{"compound": "anatase TiO2 supercell of 12 formula units with 1 Ti replaced by Sr and 1 O vacancy", "system": "lowest in energy of the arrangements tried, cell shape and volume relaxed, space group P1, parent anatase cell axes with a ≤ b", "method": "PBEsol", "remark": "not checked against measurements; the anatase cell is partly reconstructed; includes local shifts around the defects", "mean polar displacement Δ_Ti along a [Å]": 0.045, "average polar shift of Ti in the b direction [Å]": 0.003, "avg. Ti polar shift ∥ c [Å]": 0.038, "ionic polarisation using formal charges [μC cm⁻²]": 12.1}